Simulation summary

According to PBEsol + a Boltzmann size-effect model, YAl₂ (Fd-3m, #227) (orientation-averaged, single crystal, diffuse surface scattering (p = 0)) (remark: not checked against measurements; its bulk resistivity comes from a calculation that missed its lab check) has a thin-film resistivity at 295 K (5 nm thick) of 52.6 μΩ cm, a thin-film resistivity at 295 K (10 nm thick) of 43.3 μΩ cm, a thin-film resistivity at 295 K (20 nm thick) of 38.6 μΩ cm and a thin-film resistivity at 295 K (50 nm thick) of 35.8 μΩ cm.

At the r2SCAN + a Boltzmann size-effect model level, lutetium monosilicide (Cmcm, #63) ((111) surface orientation, in-plane transport direction orthogonal to [1-10], no grain boundaries, purely diffuse surface scattering) (remark: not checked against measurements; its bulk resistivity comes from a calculation that missed its lab check) shows a thin-film resistivity at 295 K (5 nm thick) of 59.1 μΩ cm, a thin-film resistivity at 295 K (10 nm thick) of 45.1 μΩ cm and a thin-film resistivity at 295 K (20 nm thick) of 37.3 μΩ cm.

According to PBEsol + a Boltzmann size-effect model, Rh2Si (Pnma) (averaged over orientations, single crystal with fully diffuse surfaces) (remark: not checked against measurements; its bulk resistivity comes from a calculation that missed its lab check) has a thin-film resistivity at 295 K (5 nm thick) of 59.7 μΩ cm, a thin-film resistivity at 295 K (10 nm thick) of 52.6 μΩ cm, a thin-film resistivity at 295 K (20 nm thick) of 49.1 μΩ cm and a thin-film resistivity at 295 K (50 nm thick) of 47.1 μΩ cm.

At the r2SCAN + a Boltzmann size-effect model level, Ni₂CaP₂ (I4/mmm, #139) (orientation-averaged, single crystal, diffuse surface scattering (p = 0)) (remark: not checked against measurements; its bulk resistivity comes from a calculation that missed its lab check) shows a thin-film resistivity at 295 K (5 nm thick) of 27.9 μΩ cm, a thin-film resistivity at 295 K (10 nm thick) of 21.6 μΩ cm, a thin-film resistivity at 295 K (20 nm thick) of 18.3 μΩ cm and a thin-film resistivity at 295 K (50 nm thick) of 16.2 μΩ cm.

According to r2SCAN + a Boltzmann size-effect model, ε-InNi ((10-11) single crystal, transport along [-12-10], fully diffuse surface scattering (p = 0)) (remark: not checked against measurements; its bulk resistivity comes from a calculation that missed its lab check) has a thin-film resistivity at 295 K (5 nm thick) of 69.1 μΩ cm, a thin-film resistivity at 295 K (10 nm thick) of 48.3 μΩ cm and a thin-film resistivity at 295 K (20 nm thick) of 36.2 μΩ cm.

At the r2SCAN + a Boltzmann size-effect model level, Pd₂Ta (Immm, #71) ((111) surface orientation, in-plane transport direction orthogonal to [1-10], no grain boundaries, purely diffuse surface scattering) (remark: not checked against measurements; its bulk resistivity comes from a calculation that missed its lab check) shows a thin-film resistivity at 295 K (5 nm thick) of 52.1 μΩ cm, a thin-film resistivity at 295 K (10 nm thick) of 40.7 μΩ cm and a thin-film resistivity at 295 K (20 nm thick) of 34.6 μΩ cm.

At the r2SCAN + a Boltzmann size-effect model level, ThCr2Si2-type Ir₂YSi₂ ((001) surface orientation, in-plane transport direction orthogonal to [100], no grain boundaries, purely diffuse surface scattering) (remark: not checked against measurements; its bulk resistivity comes from a calculation that missed its lab check) shows a thin-film resistivity at 295 K (5 nm thick) of 49.3 μΩ cm, a thin-film resistivity at 295 K (10 nm thick) of 37.7 μΩ cm and a thin-film resistivity at 295 K (20 nm thick) of 31.2 μΩ cm.

At the r2SCAN + a Boltzmann size-effect model level, Ni3Sn (Pmmn) ((010) top surface, current in that plane and perpendicular to [100], single crystal with fully diffuse surfaces, with the a axis shorter than b) (remark: not checked against measurements; its bulk resistivity comes from a calculation that missed its lab check) shows a thin-film resistivity at 295 K (5 nm thick) of 19.7 μΩ cm, a thin-film resistivity at 295 K (10 nm thick) of 13.7 μΩ cm and a thin-film resistivity at 295 K (20 nm thick) of 10.5 μΩ cm.

According to r2SCAN + a Boltzmann size-effect model, AlTa₂C MAX phase (P6₃/mmc, #194) ((11-20) surface orientation, in-plane transport direction orthogonal to [1-100], no grain boundaries, purely diffuse surface scattering) (remark: not checked against measurements; its bulk resistivity comes from a calculation that missed its lab check) has a thin-film resistivity at 295 K (5 nm thick) of 102 μΩ cm, a thin-film resistivity at 295 K (10 nm thick) of 78.4 μΩ cm and a thin-film resistivity at 295 K (20 nm thick) of 64.9 μΩ cm.

At the r2SCAN + a Boltzmann size-effect model level, D022 vanadium trialuminide (single-crystalline D0_22 phase, (101) top surface, in-plane current with I ⟂ [010], specularity parameter p = 0 at all surfaces) (remark: not checked against measurements; its bulk resistivity comes from a calculation that missed its lab check) shows a thin-film resistivity at 295 K (5 nm thick) of 104 μΩ cm, a thin-film resistivity at 295 K (10 nm thick) of 72.5 μΩ cm and a thin-film resistivity at 295 K (20 nm thick) of 53.5 μΩ cm.

According to r2SCAN + a Boltzmann size-effect model, C40 TaSi2 (P6222) ((11-20) top surface, current in that plane and perpendicular to [0001], single crystal with fully diffuse surfaces) (remark: not checked against measurements; its bulk resistivity comes from a calculation that missed its lab check) has a thin-film resistivity at 295 K (5 nm thick) of 61.8 μΩ cm, a thin-film resistivity at 295 K (10 nm thick) of 48.8 μΩ cm and a thin-film resistivity at 295 K (20 nm thick) of 42.6 μΩ cm.

According to r2SCAN + a Boltzmann size-effect model, Li2PtIn (F-43m) ((001) top surface, current along [110], single crystal with fully diffuse surfaces) (remark: not checked against measurements; its bulk resistivity comes from a calculation that missed its lab check) has a thin-film resistivity at 295 K (5 nm thick) of 19.6 μΩ cm, a thin-film resistivity at 295 K (10 nm thick) of 14.4 μΩ cm and a thin-film resistivity at 295 K (20 nm thick) of 11.5 μΩ cm.

At the r2SCAN + a Boltzmann size-effect model level, CoMo₂B₂ (Immm, #71) ((101) surface orientation, in-plane transport direction orthogonal to [11-1], no grain boundaries, purely diffuse surface scattering) (remark: not checked against measurements; its bulk resistivity comes from a calculation that missed its lab check) shows a thin-film resistivity at 295 K (5 nm thick) of 27.6 μΩ cm, a thin-film resistivity at 295 K (10 nm thick) of 22.8 μΩ cm and a thin-film resistivity at 295 K (20 nm thick) of 20.4 μΩ cm.

According to r2SCAN + a Boltzmann size-effect model, L21 AlScPd₂ ((001) single crystal, transport along [110], fully diffuse surface scattering (p = 0)) (remark: not checked against measurements; its bulk resistivity comes from a calculation that missed its lab check; the lattice has imaginary phonons at 295 K in one or more functionals) has a thin-film resistivity at 295 K (5 nm thick) of 27.1 μΩ cm, a thin-film resistivity at 295 K (10 nm thick) of 24.0 μΩ cm and a thin-film resistivity at 295 K (20 nm thick) of 22.5 μΩ cm.

At the r2SCAN + a Boltzmann size-effect model level, NiAs-type nickel bismuthide ((0001) surface orientation, in-plane transport direction orthogonal to [11-20], no grain boundaries, purely diffuse surface scattering) (remark: not checked against measurements; its bulk resistivity comes from a calculation that missed its lab check) shows a thin-film resistivity at 295 K (5 nm thick) of 20.0 μΩ cm, a thin-film resistivity at 295 K (10 nm thick) of 14.8 μΩ cm and a thin-film resistivity at 295 K (20 nm thick) of 12.0 μΩ cm.

According to RPBE + a Boltzmann size-effect model, AlRhLi₂ (F-43m, #216) (orientation-averaged, single crystal, diffuse surface scattering (p = 0)) (remark: not checked against measurements; its bulk resistivity comes from a calculation that missed its lab check) has a thin-film resistivity at 295 K (5 nm thick) of 16.7 μΩ cm, a thin-film resistivity at 295 K (10 nm thick) of 12.3 μΩ cm, a thin-film resistivity at 295 K (20 nm thick) of 9.90 μΩ cm and a thin-film resistivity at 295 K (50 nm thick) of 8.45 μΩ cm.

According to r2SCAN + a Boltzmann size-effect model, stage-1 LiC₆ ((10-11) surface orientation, in-plane transport direction orthogonal to [-12-10], no grain boundaries, purely diffuse surface scattering) (remark: not checked against measurements; its bulk resistivity comes from a calculation that missed its lab check) has a thin-film resistivity at 295 K (5 nm thick) of 32.5 μΩ cm, a thin-film resistivity at 295 K (10 nm thick) of 21.4 μΩ cm and a thin-film resistivity at 295 K (20 nm thick) of 15.1 μΩ cm.

At the r2SCAN + a Boltzmann size-effect model level, Co₂YSi₂ (I4/mmm, #139) ((001) surface orientation, in-plane transport direction orthogonal to [100], no grain boundaries, purely diffuse surface scattering) (remark: not checked against measurements; its bulk resistivity comes from a calculation that missed its lab check) shows a thin-film resistivity at 295 K (5 nm thick) of 33.8 μΩ cm, a thin-film resistivity at 295 K (10 nm thick) of 26.1 μΩ cm and a thin-film resistivity at 295 K (20 nm thick) of 21.4 μΩ cm.

According to r2SCAN + a Boltzmann size-effect model, ThCr2Si2-type Co₂ScSi₂ (orientation-averaged, single crystal, diffuse surface scattering (p = 0)) (remark: not checked against measurements; its bulk resistivity comes from a calculation that missed its lab check) has a thin-film resistivity at 295 K (5 nm thick) of 30.6 μΩ cm, a thin-film resistivity at 295 K (10 nm thick) of 23.2 μΩ cm, a thin-film resistivity at 295 K (20 nm thick) of 19.2 μΩ cm and a thin-film resistivity at 295 K (50 nm thick) of 16.8 μΩ cm.

According to r2SCAN + a Boltzmann size-effect model, ZnPd₅P (P4/mmm, #123) ((001) single crystal, transport along [100], fully diffuse surface scattering (p = 0)) (remark: not checked against measurements; its bulk resistivity comes from a calculation that missed its lab check) has a thin-film resistivity at 295 K (5 nm thick) of 25.7 μΩ cm, a thin-film resistivity at 295 K (10 nm thick) of 19.7 μΩ cm and a thin-film resistivity at 295 K (20 nm thick) of 16.3 μΩ cm.

At the r2SCAN + a Boltzmann size-effect model level, gallium (Cmcm, #63) ((010) single crystal, transport along [100], fully diffuse surface scattering (p = 0)) (remark: the lattice has imaginary phonons at 295 K in one or more functionals) shows a thin-film resistivity at 295 K (5 nm thick) of 17.7 μΩ cm, a thin-film resistivity at 295 K (10 nm thick) of 15.0 μΩ cm and a thin-film resistivity at 295 K (20 nm thick) of 13.6 μΩ cm.

According to r2SCAN + a Boltzmann size-effect model, Re₂C (P6₃/mmc, #194) ((10-10) surface orientation, in-plane transport direction orthogonal to [-12-10], no grain boundaries, purely diffuse surface scattering) (remark: not checked against measurements; its bulk resistivity comes from a calculation that missed its lab check) has a thin-film resistivity at 295 K (5 nm thick) of 7.09 μΩ cm, a thin-film resistivity at 295 K (10 nm thick) of 5.78 μΩ cm and a thin-film resistivity at 295 K (20 nm thick) of 5.06 μΩ cm.

At the PBEsol + a Boltzmann size-effect model level, dihafnium silicide (I4/mcm, #140) (orientation-averaged, single crystal, diffuse surface scattering (p = 0)) (remark: not checked against measurements; its bulk resistivity comes from a calculation that missed its lab check) shows a thin-film resistivity at 295 K (5 nm thick) of 50.1 μΩ cm, a thin-film resistivity at 295 K (10 nm thick) of 38.4 μΩ cm, a thin-film resistivity at 295 K (20 nm thick) of 32.2 μΩ cm and a thin-film resistivity at 295 K (50 nm thick) of 28.5 μΩ cm.

According to PBEsol + a Boltzmann size-effect model, InMgLi₂ (Fm-3m, #225) (orientation-averaged, single crystal, diffuse surface scattering (p = 0)) (remark: not checked against measurements; its bulk resistivity comes from a calculation that missed its lab check) has a thin-film resistivity at 295 K (5 nm thick) of 19.7 μΩ cm, a thin-film resistivity at 295 K (10 nm thick) of 14.5 μΩ cm, a thin-film resistivity at 295 K (20 nm thick) of 11.7 μΩ cm and a thin-film resistivity at 295 K (50 nm thick) of 9.97 μΩ cm.

At the RPBE + a Boltzmann size-effect model level, Ni₂CaGe₂ (I4/mmm, #139) (orientation-averaged, single crystal, diffuse surface scattering (p = 0)) (remark: not checked against measurements; its bulk resistivity comes from a calculation that missed its lab check) shows a thin-film resistivity at 295 K (5 nm thick) of 30.6 μΩ cm, a thin-film resistivity at 295 K (10 nm thick) of 25.5 μΩ cm, a thin-film resistivity at 295 K (20 nm thick) of 22.9 μΩ cm and a thin-film resistivity at 295 K (50 nm thick) of 21.5 μΩ cm.

According to r2SCAN + a Boltzmann size-effect model, SnPd₂Li (Fm-3m, #225) ((111) single crystal, transport along [10-1], fully diffuse surface scattering (p = 0)) (remark: not checked against measurements; its bulk resistivity comes from a calculation that missed its lab check; the phonons aren't converged; the lattice has imaginary phonons at 295 K in one or more functionals) has a thin-film resistivity at 295 K (5 nm thick) of 17.7 μΩ cm, a thin-film resistivity at 295 K (10 nm thick) of 13.5 μΩ cm and a thin-film resistivity at 295 K (20 nm thick) of 11.2 μΩ cm.

At the r2SCAN + a Boltzmann size-effect model level, L12 Ag₃Mg ((110) surface orientation, in-plane transport direction orthogonal to [001], no grain boundaries, purely diffuse surface scattering) (remark: not checked against measurements; its bulk resistivity comes from a calculation that missed its lab check) shows a thin-film resistivity at 295 K (5 nm thick) of 13.0 μΩ cm, a thin-film resistivity at 295 K (10 nm thick) of 8.19 μΩ cm and a thin-film resistivity at 295 K (20 nm thick) of 5.58 μΩ cm.

At the r2SCAN + a Boltzmann size-effect model level, IrZr (Cmcm, #63) ((001) single crystal, transport along [100], fully diffuse surface scattering (p = 0)) (remark: not checked against measurements; its bulk resistivity comes from a calculation that missed its lab check) shows a thin-film resistivity at 295 K (5 nm thick) of 11.8 μΩ cm, a thin-film resistivity at 295 K (10 nm thick) of 9.84 μΩ cm and a thin-film resistivity at 295 K (20 nm thick) of 8.64 μΩ cm.

At the r2SCAN + a Boltzmann size-effect model level, Rh2P (Fm-3m) ((111) top surface, current in that plane and perpendicular to [10-1], single crystal with fully diffuse surfaces) (remark: not checked against measurements; its bulk resistivity comes from a calculation that missed its lab check) shows a thin-film resistivity at 295 K (5 nm thick) of 12.0 μΩ cm, a thin-film resistivity at 295 K (10 nm thick) of 8.28 μΩ cm and a thin-film resistivity at 295 K (20 nm thick) of 6.14 μΩ cm.

At the r2SCAN + a Boltzmann size-effect model level, B2 CuSc ((001) single crystal, transport along [100], fully diffuse surface scattering (p = 0)) (remark: not checked against measurements; its bulk resistivity comes from a calculation that missed its lab check) shows a thin-film resistivity at 295 K (5 nm thick) of 27.7 μΩ cm, a thin-film resistivity at 295 K (10 nm thick) of 25.2 μΩ cm and a thin-film resistivity at 295 K (20 nm thick) of 23.8 μΩ cm.

At the PBEsol + a Boltzmann size-effect model level, rock-salt TiC (Fm-3m) (averaged over orientations, single crystal with fully diffuse surfaces) (remark: not checked against measurements; its bulk resistivity comes from a calculation that missed its lab check) shows a thin-film resistivity at 295 K (5 nm thick) of 33.8 μΩ cm, a thin-film resistivity at 295 K (10 nm thick) of 23.7 μΩ cm, a thin-film resistivity at 295 K (20 nm thick) of 18.0 μΩ cm and a thin-film resistivity at 295 K (50 nm thick) of 14.4 μΩ cm.

According to PBEsol + a Boltzmann size-effect model, MgCuSn (F-43m) (averaged over orientations, single crystal with fully diffuse surfaces) (remark: not checked against measurements; its bulk resistivity comes from a calculation that missed its lab check) has a thin-film resistivity at 295 K (5 nm thick) of 14.9 μΩ cm, a thin-film resistivity at 295 K (10 nm thick) of 10.4 μΩ cm, a thin-film resistivity at 295 K (20 nm thick) of 7.96 μΩ cm and a thin-film resistivity at 295 K (50 nm thick) of 6.39 μΩ cm.